Calculated properties

With r2SCAN, we obtain for Zr<sub>12</sub>TiAl<sub>3</sub> (P4/mmm, No. 123) an average atomic basin volume of zirconium from Bader analysis of 20.7 Å3, an average atomic basin volume of titanium from Bader analysis of 18.2 Å3 and an average atomic basin volume of aluminum from Bader analysis of 24.7 Å3.